First-principles data

HSE06 predicts that Ge2TeSe (R3m, #160) has a calculated direct band gap of 1.01 eV and a calculated fundamental gap including spin–orbit effects of 0.63 eV.
HSE06 predicts that Ca2Mg2ThGe3O12 (I4_1/acd, #142) has a calculated direct band gap of 5.12 eV.
HSE06 predicts that Na4BaTi2Si10B2O30 (P-1) has a calculated direct band gap of 5.42 eV.
HSE06 gives Ta2Ir2GaAs (I-42d, #122) a calculated direct band gap of 1.43 eV.